Relaxed structures from a DFT study of C on Si's site near the interface of SiO2 on the polar faces of 4H-SiC

They can include metastable forms and reference structures, such as a clean host or a free molecule. Learned potentials proposed many of the starting structures, and made any amorphous part.

A periodic cell (C183H16O126Si239, charge -2), relaxed in HSE06:
564
Lattice="10.6704 11.089 0 -11.524 11.089 0 -0.8096 0.6209 25.9901" pbc="T T T"
C 4.049 4.654 0.525
C 3.585 15.764 0.473
C 0.49 16.433 0.639
C -4.951 6.881 0.712
C 6.134 6.892 0.716
C 3.149 7.649 0.655
C -7.925 7.677 0.66
C -2.838 9.049 0.721
C 8.262 9.069 0.674
C -8.839 10.597 0.723
C -3.581 12.158 0.734
C -6.612 12.739 0.65
C 4.461 12.771 0.683
C 1.878 2.41 0.787
C -1.089 3.057 0.81
C 0.964 5.316 0.753
C -1.922 6.075 0.813
C 0.165 8.309 0.826
C -5.813 9.842 0.793
C 5.292 9.85 0.786
C 2.293 10.581 0.783
C -0.695 11.227 0.779
C 7.517 12.164 0.764
C 1.43 13.5 0.77
C -1.537 14.165 0.786
C -4.514 15.002 0.787
C 6.581 15.001 0.78
C -2.366 17.194 0.762
C -0.261 19.425 0.785
C 10.398 11.292 0.883
Si 2.284 17.005 1.105
Si 2.74 5.868 1.194
Si -7.917 13.999 1.246
Si 3.164 14.04 1.242
Si -3.258 7.329 1.348
Si -6.245 8.109 1.334
Si 4.862 8.118 1.344
Si -4.09 10.347 1.271
Si 7.036 10.357 1.266
Si -7.117 11.055 1.338
Si -4.953 13.282 1.349
Si -5.803 16.245 1.306
Si 5.276 16.241 1.269
Si -3.677 18.457 1.333
Si 1.451 19.942 1.319
Si -1.532 20.696 1.314
Si 0.592 3.586 1.405
Si -2.371 4.32 1.384
Si -0.24 6.597 1.448
Si 1.875 8.84 1.367
Si -1.135 9.521 1.388
Si 4.015 11.074 1.37
Si -10.139 11.77 1.373
Si 1.01 11.781 1.392
Si 6.151 13.289 1.363
Si 0.151 14.718 1.353
Si -2.804 15.445 1.37
Si -0.676 17.727 1.386
Si -1.914 12.483 1.496
Si 9.215 12.453 1.54
C 2.742 5.86 3.145
C 2.296 16.951 3.102
C -3.23 7.333 3.237
C -6.226 8.091 3.228
C 4.866 8.094 3.229
C -4.075 10.33 3.195
C 7.023 10.33 3.197
C -7.083 11.052 3.234
C -4.945 13.257 3.239
C -7.912 14.005 3.178
C 3.17 14.015 3.171
C 0.174 14.726 3.245
C -5.808 16.221 3.206
C 5.279 16.215 3.187
C -3.661 18.431 3.226
C 1.46 19.922 3.228
C 0.608 3.625 3.287
C -2.378 4.371 3.269
C -0.232 6.586 3.304
C 1.892 8.822 3.252
C -1.109 9.539 3.271
C 4.021 11.055 3.252
C -10.051 11.784 3.288
C 1.027 11.777 3.271
C -1.936 12.497 3.333
C 6.147 13.261 3.253
C -2.803 15.471 3.252
C -0.667 17.681 3.259
C -1.542 20.623 3.255
C 9.142 12.513 3.386
Si 2.329 4.136 3.83
Si -3.677 5.606 3.844
Si 4.439 6.36 3.831
Si -4.518 8.585 3.831
Si 6.587 8.594 3.833
Si -5.375 11.53 3.849
Si -6.227 14.493 3.845
Si 4.864 14.496 3.841
Si 1.894 15.246 3.807
Si -4.095 16.709 3.845
Si 3.997 17.448 3.802
Si 1.052 18.186 3.821
Si 0.197 1.902 3.93
Si -0.667 4.853 3.897
Si 1.486 7.085 3.861
Si -1.528 7.817 3.89
Si -7.51 9.323 3.853
Si 3.597 9.326 3.873
Si 0.605 10.044 3.887
Si -2.386 10.769 3.896
Si 8.724 10.767 3.896
Si 5.737 11.535 3.862
Si -8.355 12.28 3.862
Si 2.746 12.291 3.856
Si -0.23 13.012 3.91
Si -3.24 13.744 3.879
Si 7.854 13.74 3.908
Si -1.092 15.962 3.87
Si -1.95 18.922 3.869
Si 0.171 21.14 3.865
C 2.338 4.136 5.747
C -3.665 5.605 5.745
C 4.447 6.356 5.739
C -4.511 8.575 5.736
C 6.584 8.576 5.741
C -5.362 11.515 5.75
C -6.217 14.482 5.75
C 4.875 14.48 5.748
C 1.906 15.226 5.728
C -4.089 16.698 5.744
C 4.015 17.44 5.719
C 1.056 18.173 5.733
C 0.193 1.908 5.813
C -0.664 4.859 5.782
C 1.488 7.083 5.759
C -1.518 7.817 5.776
C -7.498 9.315 5.757
C 3.602 9.315 5.771
C 0.616 10.04 5.783
C -2.379 10.765 5.78
C 8.715 10.762 5.79
C 5.737 11.515 5.762
C -8.341 12.274 5.773
C 2.751 12.272 5.763
C -0.232 12.999 5.79
C -3.235 13.734 5.765
C 7.854 13.737 5.793
C -1.089 15.951 5.759
C -1.947 18.903 5.767
C 0.184 21.13 5.778
Si 0.633 3.635 6.386
Si -2.38 4.371 6.378
Si 2.759 5.851 6.389
Si -0.222 6.585 6.374
Si -3.239 7.335 6.357
Si -6.221 8.075 6.355
Si 4.883 8.077 6.375
Si 1.904 8.807 6.394
Si -1.092 9.54 6.397
Si -4.089 10.286 6.387
Si 7.012 10.286 6.398
Si -7.067 11.034 6.385
Si 4.034 11.036 6.393
Si -10.048 11.764 6.401
Si 1.05 11.769 6.399
Si -1.951 12.496 6.375
Si 9.143 12.492 6.387
Si -4.945 13.234 6.368
Si 6.149 13.236 6.382
Si -7.916 13.989 6.39
Si 3.177 13.994 6.38
Si 0.206 14.731 6.368
Si -2.801 15.463 6.361
Si -5.798 16.211 6.359
Si 5.292 16.21 6.351
Si 2.325 16.945 6.366
Si -0.65 17.679 6.357
Si -3.662 18.427 6.358
Si 1.47 19.897 6.374
Si -1.52 20.628 6.393
C -3.233 7.334 8.237
C -2.793 15.451 8.246
C -5.798 16.206 8.249
C 5.3 16.202 8.241
C -0.639 17.673 8.242
C -3.663 18.426 8.242
C 0.645 3.631 8.27
C -2.365 4.361 8.261
C 2.761 5.846 8.292
C -0.21 6.585 8.255
C -6.21 8.065 8.258
C 4.888 8.069 8.278
C -9.192 8.798 8.275
C 1.91 8.8 8.29
C -1.084 9.537 8.285
C -4.082 10.282 8.283
C 7.013 10.281 8.299
C -7.063 11.023 8.287
C 4.036 11.023 8.297
C -10.046 11.761 8.3
C 1.055 11.762 8.294
C -1.946 12.483 8.251
C 9.148 12.481 8.268
C -4.943 13.218 8.256
C 6.152 13.215 8.271
C -7.911 13.978 8.293
C 3.186 13.977 8.285
C 0.218 14.721 8.252
C 2.331 16.933 8.272
C -1.515 20.625 8.288
Si -1.932 6.116 8.828
Si -1.482 14.198 8.838
Si -4.531 14.948 8.83
Si 6.566 14.947 8.836
Si -2.36 17.208 8.821
Si -1.056 3.103 8.856
Si 1.055 5.346 8.918
Si -4.932 6.832 8.878
Si -7.908 7.567 8.903
Si 3.194 7.568 8.926
Si 0.203 8.302 8.905
Si -2.799 9.047 8.897
Si -5.789 9.784 8.911
Si 5.313 9.786 8.935
Si -8.767 10.522 8.909
Si 2.336 10.525 8.922
Si -11.762 11.265 8.913
Si -0.662 11.269 8.902
Si -3.648 12.009 8.906
Si 7.449 12.005 8.926
Si -6.641 12.741 8.936
Si 4.457 12.741 8.943
Si -9.614 13.489 8.929
Si 1.484 13.493 8.918
Si -7.488 15.697 8.923
Si 3.607 15.7 8.908
Si 0.627 16.438 8.9
Si -5.356 17.923 8.894
Si -0.229 19.391 8.896
Si -3.226 20.136 8.91
C -1.037 3.08 10.722
C -1.924 6.114 10.679
C -1.465 14.178 10.7
C -4.535 14.93 10.682
C 6.565 14.928 10.689
C -2.356 17.205 10.673
C 1.059 5.334 10.831
C -4.922 6.822 10.776
C -7.896 7.56 10.811
C 3.206 7.562 10.838
C 0.207 8.29 10.8
C -2.793 9.04 10.794
C -5.783 9.777 10.817
C 5.322 9.778 10.849
C -8.767 10.516 10.8
C 2.341 10.518 10.818
C -11.761 11.263 10.812
C -0.659 11.27 10.796
C -3.638 12.006 10.817
C 7.458 11.999 10.845
C -9.611 13.49 10.84
C 1.488 13.492 10.827
C -7.48 15.689 10.834
C 3.619 15.691 10.817
C 0.632 16.424 10.814
C -5.349 17.912 10.797
C -0.228 19.376 10.792
C -3.223 20.126 10.812
C -6.639 12.732 10.868
C 4.461 12.731 10.876
Si -2.356 4.345 11.096
Si -2.786 15.437 11.085
Si -5.318 5.085 11.38
Si -0.247 6.555 11.404
Si -3.207 7.292 11.381
Si -6.187 8.05 11.447
Si -9.193 8.788 11.409
Si 1.912 8.792 11.434
Si -1.074 9.537 11.39
Si -4.072 10.274 11.426
Si -10.046 11.753 11.413
Si 1.055 11.759 11.408
Si -1.928 12.511 11.442
Si -4.912 13.244 11.442
Si 0.183 14.702 11.447
Si -5.745 16.172 11.391
Si 2.346 16.925 11.442
Si -0.677 17.641 11.393
Si -3.632 18.38 11.402
Si -1.506 20.62 11.407
Si -1.504 1.41 11.473
Si 0.61 3.61 11.467
Si 2.773 5.835 11.462
Si 4.917 8.053 11.485
Si 7.033 10.268 11.472
Si -7.074 10.989 11.47
Si 4.037 10.991 11.5
Si 6.187 13.243 11.457
Si -7.919 13.978 11.508
Si 3.183 13.983 11.493
C -2.344 4.322 12.82
C -2.775 15.413 12.808
C -5.266 5.066 13.26
C -0.27 6.521 13.31
C -3.183 7.256 13.277
C -9.204 8.775 13.284
C 1.902 8.783 13.317
C -1.066 9.549 13.259
C -4.07 10.27 13.314
C -10.041 11.745 13.274
C 1.065 11.754 13.268
C -5.695 16.151 13.271
C 2.372 16.931 13.348
C -0.698 17.6 13.294
C -3.605 18.339 13.305
C -1.497 20.621 13.282
C 0.572 3.607 13.428
C 2.796 5.843 13.367
C -6.16 8.034 13.384
C 4.947 8.038 13.436
C 7.043 10.256 13.376
C -7.077 10.96 13.391
C 4.045 10.967 13.437
C -1.928 12.532 13.417
C -4.893 13.248 13.374
C 6.209 13.25 13.389
C 0.148 14.697 13.401
C -1.506 1.425 13.466
C -7.936 13.988 13.483
C 3.171 13.995 13.453
Si -3.448 5.423 13.788
Si -1.49 7.806 13.841
Si -1.318 15.862 13.836
Si -3.873 16.504 13.794
Si -2.729 2.866 13.883
Si -0.893 4.779 13.853
Si -6.528 6.28 13.911
Si 4.569 6.277 13.929
Si 1.438 7.057 13.913
Si -4.421 8.515 13.943
Si -10.465 10.017 13.88
Si 0.634 10.033 13.888
Si -2.36 10.77 13.905
Si -5.357 11.5 13.949
Si -3.157 13.953 13.863
Si 1.008 18.14 13.885
Si -1.907 18.877 13.868
Si 0.235 1.848 14.012
Si 6.7 8.501 14.02
Si -7.52 9.188 14.009
Si 8.751 10.736 13.993
Si 5.772 11.507 14.004
Si -8.361 12.207 13.983
Si 2.75 12.225 13.967
Si -0.19 12.946 13.993
Si -6.164 14.481 13.957
Si 4.936 14.489 13.952
Si 1.835 15.263 14.02
Si 2.254 4.184 14.057
Si 3.586 9.196 14.068
C -2.372 4.396 15.137
C -2.79 15.47 15.125
H 0.851 18.212 15.333
H 1.293 7.125 15.365
O -6.287 6.138 15.541
O -1.551 7.95 15.469
O -10.417 10.155 15.524
O 0.693 10.196 15.533
O -2.358 10.523 15.534
O -1.929 18.978 15.503
O 4.802 6.122 15.557
O -4.095 8.563 15.573
O -7.703 8.869 15.622
O 8.789 10.436 15.63
O -5.523 11.503 15.559
O 5.728 11.537 15.627
O -8.582 12.054 15.617
O 2.537 12.115 15.597
O -5.984 14.682 15.586
O 5.109 14.699 15.58
O 1.593 15.52 15.636
O 0.437 1.607 15.672
O 1.988 4.492 15.671
O 7.064 8.508 15.655
O 3.405 8.91 15.695
O 0.008 12.719 15.657
Si -2.603 9.018 16.102
H -2.394 4.435 16.222
Si -10.008 11.561 16.243
Si 1.121 11.615 16.226
H -2.803 15.504 16.21
Si -2.957 20.012 16.229
Si -6.332 15.957 16.515
Si 4.779 15.979 16.511
H -0.685 1.736 17.096
Si 2.423 5.115 17.113
O 2.529 6.73 17.133
Si -7.956 8.157 17.067
Si -5.372 11.783 17.126
H -1.151 12.695 17.092
Si 1.992 16.158 17.073
O 2.044 17.77 17.052
Si 3.187 8.219 17.166
Si 5.85 11.812 17.205
O -4.108 12.758 17.296
O -7.637 15.59 17.39
O 3.478 15.617 17.395
O 7.079 12.816 17.473
O -4.798 5.253 17.634
O -2.335 8.998 17.667
O -6.684 12.519 17.745
O 4.499 12.547 17.741
O -5.26 16.332 17.651
O -6.53 8.087 17.808
O -5.099 10.345 17.82
O -9.952 11.358 17.85
O 1.258 11.46 17.824
O -2.636 19.886 17.809
O 4.646 8.155 17.869
O 6.122 10.372 17.914
O -1.546 12.436 17.934
O -1.009 1.498 17.972
O -8.944 9.034 17.978
O 2.176 9.08 18.094
O 1.533 4.568 18.345
O 1.075 15.599 18.274
Si -2.944 13.084 18.359
O -2.817 14.698 18.429
O -2.152 6.472 18.519
Si 8.276 13.177 18.5
O -2.648 17.347 18.455
O -2.293 3.719 18.594
Si -5.503 9.007 18.634
Si 5.695 9.037 18.736
Si -2.668 7.971 18.863
Si -9.515 10.195 18.925
O -4.272 8.039 19.003
Si 1.534 10.296 18.953
Si -2.99 18.838 19.025
Si 4.175 13.313 19.143
Si -5.15 5.026 19.241
Si -6.996 13.265 19.159
Si -5.647 16.086 19.244
O -4.581 19.191 19.205
O -8.56 13.65 19.336
O 2.629 13.737 19.322
Si -2.323 5.119 19.41
O -6.093 14.555 19.404
O 5.14 14.559 19.415
Si -2.838 16.01 19.358
Si 1.875 3.698 19.69
H -6.206 5.908 19.727
O 0.128 9.984 19.674
Si 1.463 14.803 19.651
H -6.65 17.024 19.739
O -3.397 12.438 19.766
O 7.948 12.437 19.906
O -0.038 20.604 19.854
O -6.138 9.501 20.017
O -8.426 10.665 20.017
O -3.788 5.258 20.086
O 4.936 9.537 20.06
O -4.272 16.211 20.084
O 0.484 3.067 20.232
O -1.971 8.509 20.198
O 2.567 10.652 20.166
O 0.145 14.021 20.181
O -6.473 12.235 20.277
O 4.591 12.233 20.251
O -1.141 5.122 20.501
O -1.73 15.838 20.51
O -2.207 18.802 20.458
Si -6.939 10.74 20.656
Si 4.111 10.767 20.69
Si -0.986 9.638 20.797
O 1.897 15.849 20.818
O 2.447 4.667 20.888
C -0.16 21.076 21.131
Si -0.939 14.62 21.242
Si -0.54 3.819 21.262
O -1.877 10.902 21.267
Si -2.87 12.184 21.268
Si 8.144 12.59 21.502
O 0.239 17.73 21.476
O -1.816 2.951 21.675
O -1.98 13.48 21.675
Si -1.131 18.573 21.702
O 1.113 6.759 21.779
O -0.677 20.169 21.907
O -0.268 8.995 22.091
Si 1.055 16.455 22.098
Si 1.687 5.297 22.185
O -6.544 10.661 22.214
O 9.151 11.517 22.16
O -4.17 12.002 22.226
O 6.691 12.441 22.216
O 4.521 10.754 22.25
O -0.093 15.318 22.444
O 0.402 4.327 22.488
Si 0.189 7.626 22.791
O -1.884 17.885 22.979
Si -5.483 11.527 23.092
Si 5.576 11.661 23.108
O -1.105 6.739 23.228
O 2.059 16.629 23.344
O 2.548 5.523 23.525
Si 9.559 11.485 23.75
O -6.34 12.658 23.827
O 4.694 12.653 23.977
O 1.107 7.94 24.088
O -11.095 11.269 24.093
O -2.765 15.586 24.1
O 0.816 18.82 24.117
O -1.459 1.928 24.204
O -2.213 4.406 24.17
O 6.292 10.762 24.217
O -7.408 14.801 24.246
O 3.576 14.838 24.219
O -2.75 21.224 24.248
O -6.112 6.056 24.285
O 3.882 8.19 24.288
O -7.11 8.344 24.332
O -4.403 8.252 24.315
O 6.584 8.301 24.271
O -8.736 10.144 24.349
O -4.943 10.67 24.331
O -1.795 13.153 24.33
O -6.461 17.104 24.337
O 2.345 10.142 24.36
O -2.408 10.405 24.36
O -0.037 11.262 24.357
O -8.944 12.706 24.372
O 2.116 12.717 24.415
Si -2.021 17.052 24.372
Si -1.488 5.832 24.514
Si 3.142 16.341 24.529
Si -7.845 16.272 24.639
Si -8.709 8.551 24.731
Si 5.273 7.542 24.843
Si -5.807 7.563 24.831
Si 2.404 8.588 24.801
Si 7.327 9.679 24.805
Si -9.675 11.327 24.84
Si -7.488 13.295 24.754
Si 3.551 13.368 24.81
Si -3.794 9.683 24.861
Si 1.459 11.343 24.934
Si -1.497 11.662 24.909
Si -2.758 14.256 25.05
Si -2.265 3.022 25.084
O -0.645 16.781 25.225
O -0.074 5.672 25.331
O -4.102 13.262 25.347
O -3.036 17.917 25.311
O -2.523 6.749 25.372
O 6.99 13.259 25.387
H 0.98 3.027 25.684
H -0.658 8.885 25.722
H -6.671 10.443 25.692
H 4.452 10.482 25.683
H 0.552 14.119 25.665
H -5.302 15.611 25.683
H 5.806 15.588 25.676
H -1.045 19.999 25.679
